Calculated properties

Q: What does HSE06 on r2SCAN geometries give for an O atom (bonded to 2 In and 2 Zn; 3.50 Å from the defect) at an O vacancy (charge 0; the missing O was bonded to 3 In and 2 Zn; nearest metals Zn at 1.6 Å, In at 1.9 Å, In at 2.4 Å, Zn at 2.4 Å and In at 2.7 Å) in amorphous In-Zn oxide (In:Zn = 1:2) (remark: such values missed their lab check; a learned potential made the glass; includes a lasting rearrangement of the glass)?
A: The ¹⁷O NMR quadrupolar coupling parameter C_Q is -1.17 MHz.

Q: What does DFT-r2SCAN give for Mn replacing Si at the 90° Lomer dislocation in Si [Fd-3m, no. 227] (Burgers vector 1/2⟨110⟩, line along ⟨110⟩, glide plane (001), core structure: 5/7 ring, one defect per 15.4 Å of line) (remark: this method missed its lab check; may be much too strong, as the cell's other dislocations add to the shear; the crystal between the cell's cores is strongly sheared)?
A: The segregation energy to the dislocation with EF at VBM + 0.21 eV, sign chosen so that positive means attraction is 1.11 eV and the segregation energy to the dislocation with EF at VBM + 0.54 eV, sign chosen so that positive means attraction is 1.40 eV.

Task: estimate the RPBE//r2SCAN+rVV10 result for the reaction O-SiH(NMe2)2* + Me2NNH2 → O-SiH(NMe2)(NHNMe2)* + HNMe2 (co-reactant's ligand exchange; following O-H* + SiH(NMe2)3 → O-SiH(NMe2)2* + HNMe2; the grafted Si is bonded to one O of the surface) on (101) face of α-cristobalite (SiO2) bearing 4.9 single silanols (≡Si–OH) per square nanometre (1.63 nm² cell) (remark: r2SCAN+rVV10 missed its lab check on barriers; a higher saddle may lie on the way).
Answer: ΔE‡, largest minimum-to-saddle rise 1.43 eV, ETS relative to the separated reactants 1.10 eV and Ea,rev, largest minimum-to-saddle rise 1.04 eV

Task: estimate the DFT-PBEsol result for an ordered substitutional alloy with As occupying 1/16 of the Mo sites in Mo [Im-3m, no. 229] (neutral Mo15As cell of symmetry Pm-3m, in tension along [100], other stresses relaxed).
Answer: true tensile stress σ at ε = 1% 3.14 GPa, true tensile stress σ at ε = 2.5% 7.41 GPa, true tensile stress σ at ε = 5% 13.5 GPa, true tensile stress σ at ε = 7.5% 18.4 GPa, true tensile stress σ at ε = 10% 22.1 GPa and true tensile stress σ at ε = 12.5% 23.8 GPa

Q: What does r2SCAN ΔSCF on r2SCAN+rVV10 geometries give for a surface Hf atom (bonded to 6 O, and to N of the adsorbate; 0.8 Å below the adsorbate-free surface's top heavy atom) beside the adsorbed product of the step SiH2(NEt2)2 → SiH2(NEt2)* + NEt2* on clean m-HfO2(-111) (coverage 0.76 per nm²) (remark: its lab check passed, but had no case like this; its calibration, in a metal, may not carry over; the product may have lower forms; less sure for a transition metal in a compound)?
A: The Hf 4f7/2 binding energy (referenced to the vacuum level of the adsorbate-free surface, calibrated to one measured line) is 21.21 eV.

Q: What does TASK give for oxygen vacancy near the interface of silicon (001) with HfSiO4 (7.1 Å into the amorphous HfSiO4 from interface 1, the upper (001) face of Si against HfSiO4, at a site bonded to 2 Hf + 1 Si) (remark: one site in one model; shallow levels aren't counted; a nearby site is lower; a lower state of another sort isn't counted; a lower structure may be missing)?
A: The most stable defect charge state with the Fermi energy at the top of the silicon valence band is 2 e and the equilibrium charge state at EF = EC in Si is 0.00 e.

Task: estimate the rev-vdW-DF2 result for CHCCH adsorbed on Ir(100).
Answer: adsorbate net charge from Bader charge analysis -0.39 e, change in work function due to adsorption of one adsorbate per 1.19 nm² -0.53 eV and upper end of the adsorbate's harmonic vibrational spectrum 3132 cm⁻¹

Task: estimate the HSE06 on r2SCAN geometries result for a Ga atom (bonded to 4 O; 2.54 Å from the defect) at an O vacancy with one H 3.3 Å away (charge -1; as H on metal; the missing O was bonded to 1 In and 2 Ga; the metals nearest to the vacant site are In at 1.5 Å, Ga at 1.7 Å, Ga at 2.7 Å, Ga at 3.5 Å and In at 3.7 Å) in amorphous In-Ga oxide (In:Ga = 1:1) (remark: such values missed their lab check; a learned potential made the glass; metals trap two of the electrons, and in HSE06 such forms are almost never as stable as charge +1).
Answer: nuclear quadrupole coupling constant C_Q of ⁷¹Ga 23.0 MHz

Q: What does r2SCAN+rVV10 give for a perovskite cell of 8 BaTiO3 units with co-substitution of 4 Ba by Sr and 4 Ti by Zr (one quasi-random cell, stress-free) (remark: not checked against measurements)?
A: The relative energy ΔE referenced to 0.5 perovskite BaTiO3 and 0.5 perovskite SrZrO3 is 46.5 meV per formula unit.

Q: What does DFT-HSE06 give for the In-Ag pair (In_Zn–Ag_Zn) in ZnO (charge +1, spin 1/2, about C1 symmetry, nucleus: Ag with 4 O at 2.06 to 2.38 Å, part of the defect and with the most spin)?
A: The site spin magnetisation (Voronoi-cell integration) is 0.446 electrons, the site-projected net spin of p character (PAW sphere) is 0.003 electrons and the d contribution to the site's PAW-sphere spin magnetisation is 0.427 electrons.

Task: estimate the harmonic transition-state theory on r2SCAN+rVV10//rev-vdW-DF2 result for I loss from SiICH3* to give SiCH3* and I* on Si-terminated C49-TiSi2(021) (a axis shortest, b axis longest) (remark: the same calculation in rev-vdW-DF2 missed its lab check on barriers; only an estimate, as no saddle converged).
Answer: log10 of the forward rate coefficient in s⁻¹ at 200 °C 10.2, log10 of the forward rate coefficient in s⁻¹ at 300 °C 10.7, log10 of the forward rate coefficient in s⁻¹ at 400 °C 11.0 and log10 of the reverse reaction rate per site in s⁻¹ at unit coverages and 300 °C 3.2

Task: estimate the B3LYP-D4/C-PCM result for the aqueous Si(CH3)(NH2)2-NHSiH3 + H2PO4⁻ reaction (Si–N cleavage, SiCN cluster model) (3 further explicit waters, etchant at 1 mol/L, associative path) (remark: this method missed its lab check; probably overstates the barrier, as another protonated group would leave first; ωB97M-V's Si-N barriers are far below those from measured etch rates).
Answer: G(top) − G(bottom) at 25 °C for the two points that set the ωB97M-V barrier 30.4 kJ/mol

Task: estimate the RPBE//rev-vdW-DF2 result for the HCOOH* → HCOO* + H* step on an Ru(0001) slab with 1.3 chd per nm² already adsorbed (1.59 nm² cell, chd: 1,3-cyclohexadiene) (remark: not checked against measurements; the search may have missed a lower arrangement of the layer).
Answer: energy of reaction with all species adsorbed separately -0.95 eV

Task: estimate the PBEsol ΔSCF on r2SCAN+rVV10 geometries result for an O atom (bonded to C) of intact adsorbed CO on clean (0001) surface of cobalt (coverage 1.19 per nm²).
Answer: EB(O 1s) (EF = 0, calibrated to one experimental line) 530.76 eV

Task: estimate the ωB97M-V/SMD//B3LYP-D4 result for the reaction of Si(NH2)F2-N(SiH3)2 (Si3N4 cluster model) with two HF in water to break the Si–N bond (3 further explicit waters, etchant at 1 mol/L, its parts already together, associative path) (remark: this method missed its lab check).
Answer: Gibbs free energy of the reactant complex relative to the separated reactants at 25 °C 37.6 kJ/mol, G_rel of the 1st intermediate (adduct, T = 25 °C, referenced to separated reactants) -32.5 kJ/mol, Gibbs free energy ΔG at 25 °C of the second transition state, in which the Si–F bond forms and hydrogen is transferred, referenced to infinitely separated reactants -26.9 kJ/mol, G(INT2, adduct) − G(separated reactants) at 25 °C -57.4 kJ/mol, free energy at 25 °C of the third activated complex (2 hydrogen transfers) with the separated reactants taken as zero -46.9 kJ/mol and Gibbs energy ΔG at 25 °C of the third intermediate (an adduct) referenced to infinitely separated reactants -101.4 kJ/mol

Q: What does LAK on r2SCAN geometries give for an O atom (of a hydroxyl; neighbours Ga at 1.84 Å (which has 4 O), Zn at 1.89 Å (4 O); H at 0.987 Å; 0.99 Å from the defect) at interstitial H (charge +1; as a hydroxyl; nearest metals Zn at 2.4 Å, Ga at 2.5 Å, Ga at 2.8 Å, Ga at 2.8 Å and Ga at 2.9 Å) in amorphous Ga-Zn mixed oxide with a molar Ga-to-Zn ratio of 2:1 (remark: such values missed their lab check; a learned potential made the glass; includes a lasting rearrangement of the glass)?
A: The ¹⁷O NMR quadrupolar coupling parameter C_Q is 6.36 MHz and the ηQ is 0.84.

Q: What does harmonic transition-state theory on r2SCAN+rVV10//rev-vdW-DF2 give for the surface reaction SiH3CH3_ad → SiH2CH3_ad + H_ad on Si-terminated NbSi2(10-12) in the presence of 6.5 coadsorbed Br per nm² (1.53 nm² cell) (remark: the same calculation in rev-vdW-DF2 missed its lab check on clean surfaces' barriers; the surface itself rearranges)?
A: The log10 of the reverse reaction rate per site in s⁻¹ at unit coverages and 300 °C is 4.3 and the base-10 logarithm of the reaction probability per incident gas molecule at 300 °C, if not blocked by the layer is -8.0.

Q: What does HSE06 ΔSCF on r2SCAN+rVV10 geometries give for a C atom (in C2H6ClSi; bonded to 3 H and Si; C-Si 1.88 Å) of reacted SiMe2Cl2 (split into C2H6ClSi (on O) and Cl (on Al)) on clean α-Al2O3(0001) (coverage 0.73 per nm²) (remark: its lab check passed, but had no case like this; other products may be lower)?
A: The C 1s binding energy (referenced to the vacuum level of the adsorbate-free surface, calibrated to one measured line) is 289.56 eV.

Task: estimate the r2SCAN ΔSCF on r2SCAN+rVV10 geometries result for a C atom (in C6H14N; bonded to H, N and 2 C; C-N 1.50 Å, C-C 1.53 to 1.54 Å) of the adsorbed product of the step SiH3(NiPr2) → SiH3* + NiPr2* on half-monolayer (2×1) phase of O in triply coordinated sites on W(110) (coverage 0.88 per nm²) (remark: not checked against measurements; the product may have lower forms).
Answer: core-level C 1s binding-energy shift (relative to C bonded to H, N and 2 C in gaseous SiH3(NiPr2), after adding the adsorbate-free surface's work function) -1.13 eV, initial-state part of the C 1s shift (relative to C bonded to H, N and 2 C in gaseous SiH3(NiPr2), after adding the adsorbate-free surface's work function) 1.51 eV and final-state (screening) part of the C 1s shift (relative to C bonded to H, N and 2 C in gaseous SiH3(NiPr2), after adding the adsorbate-free surface's work function) -2.64 eV

Q: What does DD-PBE0 on HSE06 geometries give for the Y-Y pair (Y_Ge–Y_Ge) in quartz-type GeO2 (charge -1, spin 1/2, about C1 symmetry, nucleus: Ge with 5 O at 1.78 to 1.93 Å, 1.81 Å from the atom with the most spin) (remark: this charge is never the stable one; the isotropic part lacks core polarization)?
A: The a_iso(⁷³Ge) is 24.1 MHz and the ⁷³Ge anisotropic hf coupling A_aniso (A∥ = A_iso + 2A_aniso) is 0.37 MHz.

Q: What does PBEsol + Landauer transport give for Ti at the Σ5 (210)[001] symmetric tilt grain boundary in fcc Al (substituting for Al, 1.12 solute atoms per nm²) (remark: the same calculation in r2SCAN missed its lab check on pure metals' clean boundaries; may not be converged)?
A: The ΔγGB (specific resistance change from the clean GB) is 0.088 fΩ m², the ASR (area-specific resistance) is 0.474 fΩ m², the mean electron reflectivity is 41.5 % and the area-normalized Landauer conductance is 0.8743 ×10¹⁵ S/m².

Q: What does DFT-r2SCAN give for a Mn substitutional on W (Mn_W) in W2C [P-31m, no. 162] (rich limits set by the pure elements or spontaneous vacancies, ignoring other compounds) (remark: not checked against measurements)?
A: The solution energy of Mn under W-rich conditions, relative to bulk Mn is -0.22 eV and the solution energy of Mn under C-rich conditions, relative to bulk Mn is -0.26 eV.

Task: estimate the DFT-r2SCAN result for the Ti-Ga pair (Ti_Zr–Ga_Zr) in baddeleyite (ZrO2) (charge -1) (remark: such values missed their lab check).
Answer: O 1s binding energy shift from the defect-free crystal in the initial-state approximation, for one atom 3.1 Å from the defect centre (lower value of 2 site types at this distance) -0.41 eV, initial-state O 1s core-level shift (CLS, binding-energy scale) from pristine bulk for one atom in the shell 3.1 Å from the defect center, higher in value of the shell's 2 site classes 0.18 eV, O 1s binding energy shift from the defect-free crystal in the initial-state approximation, for one atom 3.8 Å from the defect centre (lower value of 2 site types at this distance) -0.18 eV, initial-state O 1s core-level shift (CLS, binding-energy scale) from pristine bulk for one atom in the shell 3.8 Å from the defect center, higher in value of the shell's 2 site classes -0.05 eV, initial-state O 1s core-level binding energy shift relative to the pristine crystal for an atom 3.9 Å from the defect center -0.21 eV and initial-state O 1s core-level binding energy shift relative to the pristine crystal for an atom 4.4 Å from the defect center -0.69 eV

Task: estimate the HSE06 (partly with r2SCAN force constants) + T-matrix and Boltzmann transport result for a H substitutional on C (H_C) in 4H-SiC [P6_3mc, no. 186] (4H polytype, quasi-cubic (k) C site, charge -1, H relaxed off the site, no free-carrier scattering, 1e20 defects/cm³, 300 K, relaxation-time approximation) (remark: the same calculation in r2SCAN missed its lab check on dopants that give free carriers; the defect's scattering is probably a little low; from a small supercell, whose images affect the defect strongly; rough, as an atom is too loosely held to be harmonic).
Answer: phonon frequency f_50 at 50% of the accumulated κph 6.3 THz and phonon mean free path ℓ at which the normalised accumulated κ is 50% 52 nm

Task: estimate the DFT-PBEsol result for the band of the O-H stretch of weakly hydrogen-bonded OH bonded to Ga (one mode per cell) at the reacting site before the step O-H* + WF6 → O-WF5* + HF on InGaZnO4 (amorphous, surface OH: 6.9 nm⁻²) (1.2 nm² cell) (remark: not checked against measurements; one small patch, and a learned potential made the glass).
Answer: infrared intensity I⊥ (per cell, field perpendicular to the surface plane) 0.0 km/mol

Q: What does DFT-HSE06 give for an interstitial O2 molecule in a-InGaO with In:Ga = 1:5 (mean over sites beside voids) (remark: a learned potential made the glass; not checked against measurements, and a related check on crystals missed)?
A: The effective two-electron correlation energy (U_eff) is 0.37 eV.

Task: estimate the DFT-HSE06 result for a single-atom Ni adsorbate on free-standing puckered SnS monolayer (remark: the same atoms are lower as another defect; not checked against measurements).
Answer: binding energy of the free neutral atom to the sheet (positive if bound) 2.30 eV

Task: estimate the r2SCAN molecular dynamics result for the recoil ejection of In from the surface of pristine (110) facet of InP (kick 25° from the outward normal at a random open azimuth to the In atom, which has 3 In-P bonds to the surface and lies 0.64 Å below the highest atom, 1.47 nm² cell at 0 K, one trajectory after a recoil of 6.631 eV).
Answer: perpendicular kinetic energy E⊥ of In at 162.27 fs 1.34 eV, perpendicular kinetic energy E⊥ of In at 199.83 fs 0.92 eV and perpendicular kinetic energy E⊥ of In at 245.75 fs 0.64 eV

Q: What does DFT-r2SCAN give for an O atom (bonded to 1 Ga and 2 Zn; 3.86 Å from the defect) at interstitial H (charge -1; as H on metal; nearest metals Ga at 1.6 Å, In at 1.9 Å, Zn at 2.7 Å, Zn at 3.0 Å and Ga at 3.2 Å) in amorphous InGaZnO_x (In/Ga/Zn molar ratio 2/1/3) (remark: such values missed their lab check; a learned potential made the glass; usually not the lowest form at this charge)?
A: The ¹⁷O NMR quadrupolar coupling parameter C_Q is 3.55 MHz and the ηQ is 0.37.

Q: What does r2SCAN ΔSCF on r2SCAN+rVV10 geometries give for an I atom (in H2ISi; bonded to Si, and to Ti of the surface) of the adsorbed product of the step SiH2I2 → SiH2I* + I* on clean TiN(100) slab (coverage 0.86 per nm²) (remark: its lab check passed, but had no case like this; the program warned about the relaxation's electronic state; the product may have lower forms)?
A: The EB(I 3d5/2) (EF = 0, calibrated to one experimental line) is 620.25 eV.

Task: estimate the DFT-r2SCAN result for an O atom (bonded to 2 Ga and 1 Zn; 2.99 Å from the defect) at interstitial H (charge +1; as a hydroxyl; nearest metals Zn at 2.4 Å, In at 2.5 Å, Zn at 2.6 Å, Ga at 2.8 Å and Zn at 3.5 Å) in amorphous In-Ga-Zn oxide (In:Ga:Zn = 1:3:2) (remark: such values missed their lab check; a learned potential made the glass).
Answer: ¹⁷O NMR quadrupolar coupling parameter C_Q 5.71 MHz and ηQ 0.43

Task: estimate the DFT-PBEsol result for Ru diffusion along the Σ5 (001) twist grain boundary in fcc Rh (remark: the same calculation in r2SCAN missed its lab check).
Answer: migration energy of the substitutional ruthenium–rhodium vacancy complex along [310] 1.03 eV and migration energy of the substitutional ruthenium–rhodium vacancy complex along [-130] 0.78 eV